Calculated properties

[ωB97M-V//ωB97X-D3(BJ)] gas-phase abstraction from Nb(CH3)3Cl2 by NH2 to form Nb(CH2)(CH3)2Cl2 and NH3 (remark: this method missed its lab check on activation energies): ΔH‡(298 K) relative to separated reactants on the doublet surface = 23.1 kJ mol⁻¹
[PBEsol ΔSCF on r2SCAN+rVV10 geometries] pristine (-111) facet of m-ZrO2, Cl atom (bonded to 3 Zr of the surface) of the adsorbed product of the step SiCl3* → SiCl2* + Cl* (earlier: Si2Cl6 dissociates at its bond to SiCl3; SiCl3 = trichlorosilyl), at a coverage of 0.75/nm² (remark: its lab check passed, but had no case like this; the product may have lower forms): E_B(Cl 2p3/2) (adsorbate-free surface E_vac = 0, calibrated to one experimental line) = 204.27 eV
[HSE06 on r2SCAN geometries] amorphous oxide of In and Ga in the atomic ratio 1:2, O atom (neighbours Ga at 1.88 Å (which has 4 O), Ga at 1.93 Å (4 O), In at 2.12 Å (6 O); 2.1 Å from the defect) at an O vacancy (charge +2; the missing O was bonded to 3 In and 1 Ga; nearest metals Ga at 2.3 Å, In at 2.3 Å, In at 2.4 Å, In at 2.7 Å and Ga at 2.9 Å) (remark: such values missed their lab check; a learned potential made the glass): ¹⁷O quadrupole coupling constant (C_Q) = 4.13 MHz, η (EFG) = 0.35
[r²SCAN] ordered Hf0.5Zr0.5O2 (Pc), N interstitial, total magnetic moment 0 μB for q = +5 and 1 μB for q = +4, metastable configuration at q = +5 (remark: one charge is never the lowest (negative U); an unsure charge correction; one charge would lose its carrier to a band; a lower structure may be missing; from an extrapolated curve; such values missed their lab check): Franck–Condon relaxation energy in charge state +5 after a vertical transition from charge state +4 = 1.29 eV, S (q = +5, from the q = +4 geometry) = 33
[harmonic transition-state theory on optB88-vdW//rev-vdW-DF2] the reaction Ni(CH3NC(CH3)NCH2)* → Ni* + CH3NC(CH3)NCH2* on Al-terminated NiAl(100) (remark: the same calculation in rev-vdW-DF2 missed its lab check on barriers; the saddle has no imaginary mode on a rigid slab; an earlier saddle may be higher): log10(k_f/s⁻¹) at 200 °C = 4.6, log10(k_f/s⁻¹) at 300 °C = 6.0, log10(k_f/s⁻¹) at 400 °C = 7.0, log₁₀(k_−1/s⁻¹), reverse step, per site with θ = 1 for each reacting adsorbate, T = 300 °C = 3.2
[G0W0@ωB97X-D3(BJ)//ωB97X-D3(BJ)] gaseous WCl4(NH2), name: amidotetrachlorotungsten (remark: not checked against measurements): binding energy of occupied level 13, counted from the highest, with levels of like energy grouped = 14.1 eV, binding energy of occupied level 14, counted from the highest, with levels of like energy grouped = 14.3 eV, binding energy of occupied level 15, counted from the highest, with levels of like energy grouped = 14.7 eV, binding energy of occupied level 16, counted from the highest, with levels of like energy grouped = 15.7 eV, binding energy of occupied level 17, counted from the highest, with levels of like energy grouped = 18.1 eV, binding energy of occupied level 18, counted from the highest, with levels of like energy grouped = 24.6 eV
[transition-state theory on r2SCAN+rVV10] single Cu adatom on the Al_0.75Ge_0.25 top layer of Al(111) (remark: not checked against measurements; the adatom is metastable, as it's lower once it enters or rearranges the surface; the added element's arrangement is assumed): rate per path of the adatom exchange mechanism with a surface-layer atom at 25 °C = 3.4e+10 s⁻¹, rate per path of the adatom exchange mechanism with a surface-layer atom at 100 °C = 8.1e+10 s⁻¹
[r²SCAN] 4H-carborundum, Si-on-C antisite defect adjacent to a Ti dopant on a Si site, 4H polytype, charge +3, Cs symmetry, local vibrational mode: the 3rd highest of 6, mostly of atoms other than the defect's Si, in a phonon gap (remark: its lab check passed, but had no case like this; the ground state's spin is unsure): wave number within the harmonic approximation = 684 1/cm
[r2SCAN on r2SCAN+rVV10 geometries] clean Cu2O(111), Si atom (in C3H7Cl2Si; bonded to C and 2 Cl, and to O of the surface) of reacted Si(nPr)Cl3 (split into C3H7Cl2Si (on Cu and O) and Cl (on Cu)), at a coverage of 0.81/nm² (remark: another termination may be more stable; the surface is metastable, as it has a lower form; includes a rearrangement of the slab; other products may be lower): ground-state Bader charge of Si = 2.90 e
[LAK on r2SCAN geometries] amorphous In-Ga-Zn oxide (In:Ga:Zn = 10:1:1), Zn atom (bonded to 4 O; 3.71 Å from the defect) at an O vacancy (charge 0; the missing O was bonded to 4 In; nearest metals In at 1.7 Å, In at 2.0 Å, In at 2.5 Å, In at 2.9 Å and Zn at 3.7 Å) (remark: such values missed their lab check; a learned potential made the glass; the sign means little, as η is near 1): ⁶⁷Zn NMR quadrupolar coupling parameter C_Q = 16.6 MHz
[HISS] tungstenite (tungsten disulphide) (P63/mmc), Cl dopant on a S site, total magnetic moment 0 μB for q = +1 and 1 μB for q = 0 (remark: this method missed its lab check): (+/0) level relative to the valence band maximum = 1.07 eV, (+/0) level's depth below the conduction band minimum = 0.58 eV
[r2SCAN-D4//ωB97X-D3(BJ)] gaseous PH2(NiPr2), name: (diisopropylamino)phosphine (remark: not checked against measurements): VIE = 7.85 eV
[HSE] α-arsenic(III) selenide, Co dopant on an As site, occupying 4e with 3 Se neighbours at an average 2.42 Å: Co–Se nearest-neighbour bond length for charge +2 = 2.38 Å, Co off-site displacement, q = +2 = 1.01 Å, Co–Se nearest-neighbour bond length for charge 0 = 2.37 Å, Co off-site displacement, q = 0 = 0.52 Å, Co–Se nearest-neighbour bond length for charge -1 = 2.40 Å, Co off-site displacement, q = -1 = 0.51 Å
[LAK on r2SCAN geometries] Ce-substituted InGaZnO4 (R3m, 11.1% of the In sublattice, 1.4×10²¹ cm⁻³), host crystal with unmixed Ga and Zn layers at its undoped r2SCAN lattice constants, regularly spaced neutral dopants, without spin-orbit effects (remark: not checked against measurements; dopant states pin the Fermi level, so the carrier count is an estimate): ε_F − ε_c = 0.671 eV
[optB88-vdW//rev-vdW-DF2] SiH3SiH2 adsorbed on Ni/Si-terminated NiSi(111) precovered with 1.9 dmap per nm², 1.54 nm² cell, dmap: 1-dimethylamino-2-propoxide (remark: the same calculation in rev-vdW-DF2 missed its lab check on clean surfaces; the layer has a lower arrangement that the search missed; the clean surface's cell may differ in width): adsorption energy difference from the bare surface (positive if weaker) = 0.11 eV
[transition-state theory on RPBE with PBEsol's prefactor] a single Co adatom at a close-packed step of Nb(110) (remark: the same calculation in r2SCAN+rVV10 missed its lab check on barriers; functionals disagree on its spin; the slab's magnetism may be an artefact): step-edge diffusion hop rate per path along the lower side of the step at 25 °C = 590000 s⁻¹, step-edge diffusion hop rate per path along the lower side of the step at 100 °C = 1.3e+07 s⁻¹, step-edge diffusion hop rate per path along the lower side of the step at 250 °C = 4.2e+08 s⁻¹, step-edge diffusion hop rate per path along the lower side of the step at 400 °C = 2.9e+09 s⁻¹
[harmonic transition-state theory on optB88-vdW//rev-vdW-DF2] reaction Ir(EtCp)(chd)* → Ir(EtCp)* + chd* on Ir(111) precovered with 7.4 O per nm², 1.61 nm² cell, chd: 1,3-cyclohexadiene (remark: the same calculation in rev-vdW-DF2 missed its lab check on clean surfaces' barriers; includes a transfer of charge that depends on the cell, and is probably overstated; an adsorbed state may be short-lived; DFT didn't follow the whole path; may be too fast, as any rise to the separated fragments isn't counted): log10(k_f/s⁻¹) at 200 °C = -0.2, log10(k_f/s⁻¹) at 300 °C = 1.9, log10(k_f/s⁻¹) at 400 °C = 3.5
[r2SCAN+rVV10] AlN(10-10), with one F on each top Al and one H on each top N, etch step *Al + *NH2 + HCl(g) → *Al-Cl + NH3(g) (HCl turning NH2 into NH3; once the site has reacted with 1 HCl), 0.93 nm² cell (remark: not checked against measurements): energy change on adsorption of the intact reactant (negative if bound) = -0.40 eV
[harmonic transition-state theory on RPBE//rev-vdW-DF2] *MoN(PF3)3 → *MoN(PF3)2 + *PF3 on β-Mo2N(001) (Mo/N-terminated) (remark: the program warned about an electronic state): log10(k_f/s⁻¹) at 200 °C = 7.9, log10(k_f/s⁻¹) at 300 °C = 9.0, log10(k_f/s⁻¹) at 400 °C = 9.7
[r²SCAN] beta-trisilicon tetranitride (P63/m), C dopant on a N site adjacent to the N vacancy, 3-fold Si-coordinated N site (mean distance 1.74 Å) and 3-fold Si-coordinated N site (mean distance 1.74 Å), total magnetic moment 0 μB for q = -2 and 1 μB for q = -3 (remark: the pair isn't bound at some charges; such values missed their lab check): Franck–Condon relaxation energy in charge state -2 after a vertical transition from charge state -3 = 0.88 eV, S (q = -2, from the q = -3 geometry) = 14, ħω_eff, charge state q = -2, along the -2/-3 configuration coordinate = 54 meV, Franck–Condon relaxation energy in charge state -3 after a vertical transition from charge state -2 = 0.77 eV, S (q = -3, from the q = -2 geometry) = 13, ħω_eff, charge state q = -3, along the -2/-3 configuration coordinate = 50 meV
[RPBE on r2SCAN geometries] iridium monosilicide (Pnma), interstitial Au (Au_i) diffusion, short axis b, intermediate axis a, long axis c (remark: not checked against measurements): E_m along [010] = 1.46 eV, activation energy for migration in three dimensions = 2.24 eV, formation energy of the highest transition state for Au migration, referenced to bulk Au = 3.99 eV, E_int − E_min, with E_int for the true interstitial and E_min for the lowest-energy form, on a host site = 1.15 eV, diffusion barrier between interstitial sites, excluding paths that rest on a host atom's site = 2.06 eV
[optB88-vdW//rev-vdW-DF2] loss of one H atom from adsorbed AlHCl2 to the Co(0001) surface, leaving AlCl2* and H* (remark: the same calculation in rev-vdW-DF2 missed its lab check; no saddle, as the path falls straight to the products; the top lies below the separated reactants or products): E_max(proposed path) − E(gas-phase reactant) = -1.78 eV
[r2SCAN+rVV10] clean Cu(110), band of the Mo-Cl stretch of Cl bonded to Cu and Mo (one mode per cell) at the reacting site after the step MoO2Cl2 → MoO2Cl* + Cl*, 1.1 nm² supercell (remark: such values missed their lab check in r2SCAN+rVV10; the product may have lower forms): wave number (harmonic) = 331 1/cm
[r2SCAN+rVV10] H/Si0.5Ge0.5(100)-(2×1) with two H per dimer, one on each atom, surface Si atom (bonded to 2 Si and Ge, and to Zn of the adsorbate; level with the adsorbate-free surface's top heavy atom) beside the adsorbed product of the step Si-H* + ZnEt2 → Si-ZnEt* + C2H6, at a coverage of 0.82/nm² (remark: one random arrangement of the alloy; the product may have lower forms): minimum Si–Si bond length = 2.36 Å, Si-Si bond length (max) = 2.37 Å, bonded Si–Ge distance = 2.47 Å, substrate–adsorbate bond distance d(Si–Zn) = 2.33 Å